{"compound": "Pd₄Sb", "space_group": "Cmmm", "method": "r2SCAN", "states at the Fermi level [per eV per atom]": 0.44}
{"compound": "LiYPt2Ge2", "space_group": "P-3m1", "method": "r2SCAN", "energy of formation [eV/atom]": -0.9}
{"compound": "Tl2RuW3O12", "space_group": "C2/m", "method": "HSE06", "computed band gap [eV]": 1.3}
{"compound": "MgAu4Zn2Ga", "space_group": "R-3m", "method": "r2SCAN", "bulk modulus [GPa]": 114}
{"compound": "CaTi₄Se₈", "space_group": "R3̄m", "method": "HSE06", "computed least direct gap [eV]": 0.36}
{"compound": "KCoSnO₄", "space_group": "P2/m", "method": "r2SCAN+U", "quadrupole coupling size (Co) [MHz]": 28.2, "highest NQR line (Co) [MHz]": 5.41, "field gradient Vzz (Sn) [×10²¹ V/m²]": 9.80, "field gradient's asymmetry (Sn)": 0.42}
{"compound": "PbCd₂O₄", "space_group": "Pbam", "method": "r2SCAN with spin–orbit coupling", "valence spin splitting [meV]": 0.00, "valence spin splitting coefficient α [eV Å]": 0.00, "conduction spin splitting [meV]": 0.00, "conduction spin splitting coefficient α [eV Å]": 0.00}
{"compound": "C₁₂H₁₈N₆O", "space_group": "C2/c", "method": "r2SCAN+rVV10 shifted to the HSE06 gap", "onset of direct absorption at 1 per μm [eV]": 4.00, "computed onset above band gap [eV]": 0.05, "onset of direct absorption at 10 per μm [eV]": 4.11, "direct absorption at 589 nm [per μm]": 0.00, "efficiency of an ideal solar cell 0.5 μm thick by direct absorption [%]": 0.0}
{"compound": "ScMn2Al4", "space_group": "I4/mmm", "method": "r2SCAN", "plasma frequency [eV]": 2.97, "rms Fermi velocity [×10⁵ m/s]": 3.24, "resistivity times mean free path [×10⁻¹⁶ Ω m²]": 19.0, "lowest plasma frequency [eV]": 2.90, "highest plasma frequency [eV]": 3.12, "resistivity times mean free path along best axis [×10⁻¹⁶ Ω m²]": 17.4}
{"compound": "CaAgAl₄", "space_group": "C2/m", "method": "r2SCAN", "states at the Fermi level per eV per atom of its element (Ca 3d)": 0.37, "states at the Fermi level per eV per atom of its element (Ag 4d)": 0.065, "states at the Fermi level per eV per atom of its element (Al 3p)": 0.34}
{"compound": "SrTbCuSe3", "space_group": "Cmcm", "method": "r2SCAN", "mean electron mass [m_e]": 0.61}
{"compound": "La3In2Sn", "space_group": "P-3m1", "method": "r2SCAN", "mean Bader charge (La) [e]": 1.22, "mean Bader charge (In) [e]": -1.04, "mean Bader charge (Sn) [e]": -1.60}
{"compound": "FeCoNi₃", "space_group": "Cmcm", "method": "r2SCAN", "plasma frequency [eV]": 6.35, "rms Fermi velocity [×10⁵ m/s]": 5.33, "resistivity times mean free path [×10⁻¹⁶ Ω m²]": 8.90, "lowest plasma frequency [eV]": 6.30, "highest plasma frequency [eV]": 6.43, "resistivity times mean free path along best axis [×10⁻¹⁶ Ω m²]": 8.23}
{"compound": "BiCu₆S₆", "space_group": "Cm", "method": "r2SCAN", "energy of formation [eV/atom]": -0.2}
{"compound": "Y₂ZrAg", "space_group": "P4/mmm", "method": "r2SCAN", "resistivity times mean free path along worst axis [×10⁻¹⁶ Ω m²]": 19.3}
{"compound": "PtCrSe₄", "space_group": "C2/m", "method": "r2SCAN+rVV10", "plasma frequency [eV]": 2.70, "rms Fermi velocity [×10⁵ m/s]": 3.83, "resistivity times mean free path [×10⁻¹⁶ Ω m²]": 28.7, "lowest plasma frequency [eV]": 2.01, "highest plasma frequency [eV]": 3.25, "resistivity times mean free path along best axis [×10⁻¹⁶ Ω m²]": 20.2}